DFT-r2SCAN predicts that ZrRhAu (I4mm) has a N(E_F) including spin-orbit coupling of 0.65 per eV per atom.

DFT-r2SCAN gives SrPd₂SbAs (I4/mmm) a N(E_F) including spin-orbit coupling of 0.39 per eV per atom.

DFT-r2SCAN predicts that SrHgSn (P6₃mc) has a N(E_F) including spin-orbit coupling of 0.08 per eV per atom.

DFT-r2SCAN gives Am₄ZrO₁₀ (R3̄m) a N(E_F) including spin-orbit coupling of 0.73 per eV per atom.

DFT-r2SCAN predicts that Ta3W4Mo2 (P-3m1) has a N(E_F) including spin-orbit coupling of 0.39 per eV per atom.

DFT-r2SCAN gives Y₁₁Pt₄Al₉ (Cmmm) a N(E_F) including spin-orbit coupling of 0.43 per eV per atom and an E_coh with spin-orbit coupling of 4.86 eV per atom.

r²SCAN+rVV10 predicts that CrIrTe (Amm2) has a N(E_F) including spin-orbit coupling of 0.44 per eV per atom.

DFT-r2SCAN predicts that MgMn₂Pt₉ (P4/mmm) has a N(E_F) including spin-orbit coupling of 0.79 per eV per atom and an E_coh with spin-orbit coupling of 5.07 eV per atom.

DFT-r2SCAN gives TaMnGaC (P6₃mc) a N(E_F) including spin-orbit coupling of 0.21 per eV per atom.

r²SCAN+rVV10 gives Ba₅Bi₂AsO (Cmc2₁) a N(E_F) including spin-orbit coupling of 0.27 per eV per atom.

r²SCAN+rVV10 predicts that La₃AuN (Cmcm) has a N(E_F) including spin-orbit coupling of 0.74 per eV per atom.

DFT-r2SCAN gives Zr₃Nb₂Sn₃ (P6₃/mcm) a N(E_F) including spin-orbit coupling of 0.67 per eV per atom.

DFT-r2SCAN gives HfNiP (P6̄m2) a N(E_F) including spin-orbit coupling of 0.55 per eV per atom and an E_coh with spin-orbit coupling of 5.81 eV per atom.

DFT-r2SCAN gives Mg₃Au₈ (C2/m) a N(E_F) including spin-orbit coupling of 0.26 per eV per atom.

DFT-r2SCAN predicts that IrAl6Si2 (P-62m) has a N(E_F) including spin-orbit coupling of 0.18 per eV per atom and an E_coh with spin-orbit coupling of 4.40 eV per atom.

DFT-r2SCAN predicts that V₂Ir₃Al (P4/mmm) has a N(E_F) including spin-orbit coupling of 0.57 per eV per atom and an E_coh with spin-orbit coupling of 6.05 eV per atom.

DFT-r2SCAN gives Ca₂Ir₃PdAs₄ (P4̄m2) a N(E_F) including spin-orbit coupling of 0.38 per eV per atom.

DFT-r2SCAN gives Ca₂Pt₃CuGa₄ (P4̄m2) a N(E_F) including spin-orbit coupling of 0.46 per eV per atom.

DFT-r2SCAN gives CaRhPtGe₂ (I4̄m2) a N(E_F) including spin-orbit coupling of 0.48 per eV per atom.

DFT-r2SCAN predicts that LaIrAl₄Si₂ (P4/mmm) has a N(E_F) including spin-orbit coupling of 0.28 per eV per atom and an E_coh with spin-orbit coupling of 4.95 eV per atom.

DFT-r2SCAN predicts that V4W2C3As3 (C2/c) has a N(E_F) including spin-orbit coupling of 0.55 per eV per atom.

DFT-r2SCAN gives Tl2Zr3S6 (C2/m) a N(E_F) including spin-orbit coupling of 0.39 per eV per atom.

DFT-r2SCAN predicts that Sr₂PtGa₃ (P6₃/mmc) has a N(E_F) including spin-orbit coupling of 0.30 per eV per atom.

DFT-r2SCAN predicts that Ca₂Pt₂Si (C2/c) has a N(E_F) including spin-orbit coupling of 0.42 per eV per atom and an E_coh with spin-orbit coupling of 4.89 eV per atom.

DFT-r2SCAN gives Pd₉Al₂Sb (P4/mmm) a N(E_F) including spin-orbit coupling of 0.60 per eV per atom.

DFT-r2SCAN gives Y₃Ru₂Pt (P4/mmm) a N(E_F) including spin-orbit coupling of 0.37 per eV per atom and an E_coh with spin-orbit coupling of 5.59 eV per atom.

r²SCAN+rVV10 gives Zr2InBi2 (P4/mbm) a N(E_F) including spin-orbit coupling of 0.59 per eV per atom.

DFT-r2SCAN predicts that Ta4CoNi (P4/mcc) has a N(E_F) including spin-orbit coupling of 0.93 per eV per atom and an E_coh with spin-orbit coupling of 6.77 eV per atom.

r²SCAN+rVV10 gives AuGe₂S₂ (C2/m) a N(E_F) including spin-orbit coupling of 0.28 per eV per atom.

DFT-r2SCAN predicts that LaMg₃Pt₂ (Immm) has a N(E_F) including spin-orbit coupling of 0.41 per eV per atom and an E_coh with spin-orbit coupling of 3.97 eV per atom.

r²SCAN+rVV10 gives Ca₂Bi₄Sb (I4/mmm) a N(E_F) including spin-orbit coupling of 0.45 per eV per atom.

DFT-r2SCAN gives Ba₂IrAgZn₆ (Fm3̄m) a N(E_F) including spin-orbit coupling of 0.34 per eV per atom.